{"compound": "SrIr2Ga2B", "space_group": "P4/mmm", "method": "r²SCAN", "mean interband ε2 from 800 to 2500 nm": 15}
{"compound": "Sc6As3TeS2", "space_group": "C2/m", "method": "r²SCAN", "mean interband ε2 from 800 to 2500 nm": 5.0}
{"compound": "Ti2CrRh", "space_group": "P4/mmm", "method": "r²SCAN", "mean interband ε2 from 800 to 2500 nm": 44}
{"compound": "Pt3AgGa2", "space_group": "P4/mmm", "method": "r²SCAN", "mean interband ε2 from 800 to 2500 nm": 21}
{"compound": "La2Pt4AuP3", "space_group": "P-4m2", "method": "r²SCAN", "mean interband ε2 from 800 to 2500 nm": 24}
{"compound": "Ca6In5Sn", "space_group": "Cmmm", "method": "r²SCAN", "mean interband ε2 from 800 to 2500 nm": 24}
{"compound": "Cu4Au4In", "space_group": "I4/m", "method": "r²SCAN", "mean interband ε2 from 800 to 2500 nm": 43}
{"compound": "Ag5F", "space_group": "Cmmm", "method": "r²SCAN", "mean interband ε2 from 800 to 2500 nm": 14}
{"compound": "Ba2InGa3", "space_group": "Fmmm", "method": "r²SCAN", "mean interband ε2 from 800 to 2500 nm": 22}
{"compound": "Hf3Ni2Ge3", "space_group": "Cmcm", "method": "r²SCAN", "mean interband ε2 from 800 to 2500 nm": 29}
{"compound": "GeSiTe3", "space_group": "P-31m", "method": "r2SCAN+rVV10", "mean interband ε2 from 800 to 2500 nm": 9.4}
{"compound": "Sc2Re3Al", "space_group": "P6_3/mmc", "method": "r²SCAN", "mean interband ε2 from 800 to 2500 nm": 31}
{"compound": "Yb5Pb3", "space_group": "P63/mcm", "method": "r²SCAN", "mean interband ε2 from 800 to 2500 nm": 19}
{"compound": "MgNiGa2", "space_group": "Cmcm", "method": "r²SCAN", "mean interband ε2 from 800 to 2500 nm": 32}
{"compound": "YFeSi3", "space_group": "I4mm", "method": "r²SCAN", "mean interband ε2 from 800 to 2500 nm": 27}
{"compound": "NbNiIr", "space_group": "P6_3/mmc", "method": "r²SCAN", "mean interband ε2 from 800 to 2500 nm": 43}